PtNi5Al6 (P4/mmm), neutral Al vacancy (site 3 of 3), 48-atom cell, from the pure elements by HSE06 (remark: doubtful: it includes the strain energy of another functional's geometry) => defect formation enthalpy ΔH_f 2.9 eV
SnPS3 (P21/c, #14), Se_P center, site fraction 1/8 by PBEsol => total spin moment per cell 1 μB, largest atomic spin magnetic moment 0.284 μB
La3NbO7 (Pnma), Sr substituting for La (6-fold site), 1 in 12 by HSE06 => calculated largest eigenvalue gap in the neighborhood of the Fermi level 2.604 eV, calculated highest occupied to lowest unoccupied eigenvalue gap 1.852 eV, largest atomic spin magnetic moment 0.477 μB [observed: undoped La3NbO7 (phase not stated): band gap 3.9 eV (powder)]
Fe3As (P63/mmc, #194), (0001) slab, 4.2 Å thick layer by HSE06 => D(E) averaged from about 0.2 eV below to about 0.2 eV above E_F 0.377 states/eV per atom, spin polarization near the Fermi level -20.00 %, largest atomic spin magnetic moment 3.275 μB